Calculated properties

Au$_{4}$In$_{3}$Sb$_{3}$ [No. 156]
functional: vdW-DF-cx
density of states within about 0.4 eV of the Fermi energy: 0.401 states/eV per atom

Ba$_{2}$LaAu [No. 99], substitutional Cd on the Au site (Cd$_\text{Au}$), sublattice concentration 1/8
functional: r²SCAN
substitution energy: 1.05 eV

V3Cu2 [I4/mmm]
functional: PET-OMat-S (machine-learned potential)
lowest optical-branch frequency at the BZ center (negative for an imaginary mode): 134.5 cm⁻¹

Ca$_{2}$Au$_{3}$InGa$_{4}$ [No. 115]
functional: r²SCAN
cell volume per atom: 20.8 A^3/atom

BiSbTe [No. 62]
functional: HSE06
calculated width of the largest electronic gap close to E$_{F}$: 0.374 eV
calculated gap between the highest occupied and lowest unoccupied levels: 0.374 eV

Rb$_{2}$AcYSe$_{4}$ [No. 10], substitutional As on the Se site (As$_\text{Se}$) (next to 2 Ac, 3 Rb and 1 Y), sublattice concentration 1/16
functional: r²SCAN
total magnetization of the cell: 0.999 μB
max. atomic spin moment m$_{s}$: 0.337 μB

InGaS2 [P21/m], (010) surface, 7.3 Å film
functional: PBEsol
surface energy γ: 0.27 J/m2

Ba$_{2}$LaTaO$_{6}$ [No. 12], substitutional Pb on the Ta site (Pb$_\text{Ta}$), sublattice concentration 1/4
functional: r²SCAN
substitution energy: 9.81 eV

Nb$_{2}$Ru(001) surface [No. 139], film thickness 19.1 Å
functional: optB88-vdW
remark: doubtful: it includes the strain energy of another functional's geometry
surface energy γ: 3.13 J/m2

NbRuRhAl [P4mm], (110) surface, 8.5 Å film
functional: HSE06
density of states within about 0.2 eV of the Fermi energy: 0.341 states/eV per atom

Ti$_{3}$Ta$_{2}$C$_{4}$ [No. 12], substitutional Pb on the Ta site (Pb$_\text{Ta}$), sublattice concentration 1/6
functional: r²SCAN-L
remark: doubtful: it includes the strain energy of another functional's geometry
substitution energy: 5.10 eV

Ge3SiC [C2/m], N substituting for C, 1 in 6
functional: r²SCAN
cell length a: 12.10 Å
unit-cell edge length b: 3.828 Å
unit-cell edge length c: 9.011 Å
average nearest-neighbor distance at the doped site: 1.250 Å
ΔV$_{atom}$/V$_{atom}$: 2.718 %

Mg$_{2}$Y(001) surface [No. 141], film thickness 13.8 Å
functional: HSE06
density of states within about 0.2 eV of the Fermi energy: 0.842 states/eV per atom

ScInW2O8 [P-3m1]
functional: PBEsol
Voigt–Reuss–Hill shear modulus: 17.40 GPa
Young's modulus (Voigt–Reuss–Hill average): 45.15 GPa
C$_{11}$: 90.16 GPa
C$_{12}$: 44.26 GPa

RhNiAuIn [F-43m], neutral Au-on-Ni antisite, 32-atom cell
functional: MGGAC
density of states within about 0.4 eV of the Fermi energy: 0.474 states/eV per atom

GeSi$_{3}$ [No. 156], substitutional B on the Si site (B$_\text{Si}$) (site 3 of 6), sublattice concentration 1/24
functional: AM05
remark: doubtful: it includes the strain energy of another functional's geometry
substitution energy: 0.74 eV

PdIn$_{2}$(010) surface [No. 70], film thickness 4.9 Å
functional: r²SCAN
mean nearest-neighbour (NN) spacing: 2.698 Å
film thickness measured between the outermost atomic centers: 4.162 Å
min. internuclear distance: 2.624 Å

melilite-type Ba$_{2}$CuGe$_{2}$O$_{7}$
functional: HISS
remark: doubtful
calculated width of the largest electronic gap close to E$_{F}$: 4.815 eV

Fe$_{3}$ZnAl$_{4}$ [No. 123], neutral Zn on the Fe site (Zn$_\text{Fe}$) (site 2 of 3), supercell size: 32 atoms
functional: BEEF-vdW
density of states within about 0.4 eV of the Fermi energy: 0.664 states/eV per atom
degree of spin polarisation around E$_{F}$: -6.92 %
total magnetization of the cell: 4.593 μB
max. atomic spin moment m$_{s}$: 1.770 μB

Ta$_{5}$GaB$_{2}$ [No. 69], substitutional N on the B site (N$_\text{B}$), sublattice concentration 1/8
functional: r²SCAN
cell length a: 8.891 Å
unit-cell edge length b: 8.821 Å
unit-cell edge length c: 11.55 Å
average nearest-neighbor distance at the doped site: 2.270 Å
ΔV$_{atom}$/V$_{atom}$: -0.718 %

PtPdAgB [No. 160]
functional: PET-OMAD-S (machine-learned potential)
lowest optical-branch frequency at the BZ center (negative for an imaginary mode): 69.19 cm⁻¹

MnFe$_{3}$PtNi$_{3}$(110) surface [No. 99], film thickness 3.7 Å
functional: WC
remark: doubtful
degree of spin polarisation around E$_{F}$: -64.56 %

MgB4 [Pnma], Sb substituting for Mg, 25% Sb
functional: r²SCAN
calculated gap between the highest occupied and lowest unoccupied levels: 0.000 eV

LaCuW2O8 [P-1], F substituting for O (site 7 of 8), 1 in 16
functional: r²SCAN+rVV10
total magnetization of the cell: 1 μB
max. atomic spin moment m$_{s}$: 0.396 μB

LiTaRuSi(110) surface [No. 216], film thickness 10.6 Å
functional: HSE06
calculated E$_{gap}$: 0.00 eV

Zr$_{4}$SnPN$_{2}$ [No. 187], neutral O interstitial (O$_\text{i}$), relative to the pure elements, supercell of 32 atoms
functional: MACE-MPA-0 (machine-learned potential)
formation energy: -2.48 eV

YbAuIn2 [Cmcm], (001) surface, 15.0 Å film
functional: r²SCAN
WF: 4.13 eV

Cd$_{3}$ZnS$_{4}$ [No. 6], neutral vacant S site (Va$_\text{S}$) (site 3 of 8), relative to the pure elements, supercell of 32 atoms
functional: r²SCAN
formation energy: 3.11 eV

Hg$_{2}$Zn$_{2}$SeTe$_{3}$ [No. 156], neutral vacant Hg site (Va$_\text{Hg}$) (next to 1 Se and 3 Te), relative to the pure elements, supercell of 32 atoms
functional: r²SCAN
remark: doubtful
formation energy: 1.21 eV

Mn$_{3}$Al$_{8}$CdSi [No. 8], intermediate pair
functional: MACE-MPA-0 (machine-learned potential)
energy change ΔE on forming the pair from isolated defects: 0.166 eV

La$_{5}$AuSn$_{2}$ [No. 55], substitutional Sb on the Sn site (Sb$_\text{Sn}$), sublattice concentration 1/8
functional: r²SCAN
density of states within about 0.4 eV of the Fermi energy: 0.929 states/eV per atom

Mn4AuC2As [P-6m2]
functional: PBEsol+DMFT
largest screened d-shell local moment in the paramagnetic phase: 2.462 μB
largest instantaneous d-electron local moment: 2.922 μB